{"formula": "Ni5PtMn2", "sg": "#123", "case": "uniaxial strain ∥ [100]: -2%", "xc": "PBEsol", "net spin moment [Bohr magnetons per atom]": 1.15}